First-principles data

Task: estimate the HSE06 on r2SCAN geometries result for a Zn atom (bonded to 5 O at 1.91 to 2.19 Å) in non-crystalline In–Ga–Zn oxide with [In]:[Ga]:[Zn] = 1:1:4 (pristine, quenched model 6) (remark: such values missed their lab check; a learned potential made the glass; the sign means little, as η is near 1).
Answer: ⁶⁷Zn quadrupole coupling constant (C_Q) 22.5 MHz

Q: What does dielectric-dependent range-separated hybrid r2SCAN give for zirconium atom replacing sulfur in a free-standing 2H-WS2 monolayer?
A: The q at EF = E_VBM + Eg/2 is 0.00 e, the most positive thermodynamically stable charge is 1 e and the q_min (stable charge states) is 0.00 e.

Q: What does DFT-r2SCAN give for a Ga atom (bonded to 5 O at 1.85 to 2.14 Å) in non-crystalline In–Ga–Zn oxide with [In]:[Ga]:[Zn] = 1:2:1 (pristine, quenched model 6) (remark: such values missed their lab check; a learned potential made the glass)?
A: The ⁷¹Ga QCC (C_Q) is 17.0 MHz and the electric-field-gradient (EFG) asymmetry η is 0.46.

Q: What does r2SCAN+rVV10 give for a loss peak (mostly the Si-O stretch of O bonded to Hf and Si) in the infrared difference spectrum (after less before, reacting groups only, field normal to the surface, 20 cm-1 line width) of the step O-Hf(NEtMe)(OH)2* + H2O → O-Hf(OH)3* + HNEtMe (earlier: Hf(NEtMe)4 binds at O-H and loses NEtMe as HNEtMe, then H2O replaces the grafted group's NEtMe with OH, releasing HNEtMe (twice)) on α-cristobalite SiO2(101) surface with 4.9 single silanol groups per nm² (computational cell 1.6 nm² in area) (remark: not checked against measurements; the product may have lower forms)?
A: The equivalent single-line IR intensity of the bleach (peak-height basis, per cell) is 140 km/mol.